Formula & Symmetry & Method & Result \\
\hline
Bi$_4$As$_2$S$_3$ & P-3m1 & the study of doping limits (r2SCAN+rVV10, against HSE06's band edges) & n-type pinning energy below the CBM 0.13 eV; p-type doping limit relative to the valence band maximum 0.84 eV \\
MgHg4Te5 & I-4m2 & the study of doping limits (r2SCAN+rVV10, against HSE06's band edges) & n-type pinning energy below the CBM -0.42 eV; p-type doping limit relative to the valence band maximum -0.12 eV; higher of the two doping limits, each measured into the gap from its band edge -0.12 eV \\
Sn$_2$ZrSe$_4$ & Pbam & the study of doping limits (r2SCAN+rVV10, against HSE06's band edges) & n-type pinning energy below the CBM 0.182 eV; p-type doping limit relative to the valence band maximum -0.41 eV \\
CaAs & P-62m & the study of doping limits (r2SCAN+rVV10, against HSE06's band edges) & n-type pinning energy below the CBM -0.35 eV \\
AlSiCN & P3m1 & the study of doping limits (r2SCAN, against HSE06's band edges) & n-type pinning energy below the CBM 1.12 eV; p-type doping limit relative to the valence band maximum 1.06 eV; higher of the two doping limits, each measured into the gap from its band edge 1.12 eV \\
LiZnSb & P63mc & the study of doping limits (r2SCAN, against HSE06's band edges) & n-type pinning energy below the CBM 0.83 eV; p-type doping limit relative to the valence band maximum -0.98 eV \\
Mg2TiO4 & P4122 & the study of doping limits (r2SCAN, against HSE06's band edges) & n-type pinning energy below the CBM 0.13 eV; p-type doping limit relative to the valence band maximum 2.19 eV \\
chalcopyrite SnMgP$_2$ & - & the study of doping limits (r2SCAN+rVV10, against HSE06's band edges) & n-type pinning energy below the CBM 0.24 eV; p-type doping limit relative to the valence band maximum 0.65 eV; higher of the two doping limits, each measured into the gap from its band edge 0.65 eV \\
V$_5$K$_3$O$_{14}$ & P31m & the study of doping limits (r2SCAN, against HSE06's band edges) & n-type pinning energy below the CBM 0.03 eV \\
SnAl$_2$Se & I-42d & the study of doping limits (r2SCAN, against HSE06's band edges) & n-type pinning energy below the CBM 0.11 eV; p-type doping limit relative to the valence band maximum 0.25 eV; higher of the two doping limits, each measured into the gap from its band edge 0.25 eV \\
GaZnAgTe$_3$ & Cm & the study of doping limits (r2SCAN+rVV10, against HSE06's band edges) & n-type pinning energy below the CBM 0.44 eV; p-type doping limit relative to the valence band maximum -0.18 eV; higher of the two doping limits, each measured into the gap from its band edge 0.44 eV \\
chalcopyrite BeGeAs$_2$ & - & the study of doping limits (r2SCAN+rVV10, against HSE06's band edges) & n-type pinning energy below the CBM 0.134 eV; p-type doping limit relative to the valence band maximum -0.47 eV \\
PtSiSb & Pbca & the study of doping limits (r2SCAN, against HSE06's band edges) & n-type pinning energy below the CBM -0.49 eV; p-type doping limit relative to the valence band maximum -0.58 eV \\
In$_4$CdAs$_4$Se & R3m & the study of doping limits (r2SCAN, against HSE06's band edges) & n-type pinning energy below the CBM -0.70 eV; p-type doping limit relative to the valence band maximum 0.14 eV \\
kesterite-type SnMgCu$_2$Se$_4$ & - & the study of doping limits (r2SCAN+rVV10, against HSE06's band edges) & n-type pinning energy below the CBM 0.36 eV; p-type doping limit relative to the valence band maximum 0.16 eV; doping limit (lesser of n-type and p-type) 0.16 eV \\
ZnCu$_2$SiTe$_2$S$_2$ & Fmm2 & the study of doping limits (r2SCAN+rVV10, against HSE06's band edges) & n-type pinning energy below the CBM 0.85 eV; p-type doping limit relative to the valence band maximum -0.39 eV; doping limit (lesser of n-type and p-type) -0.39 eV \\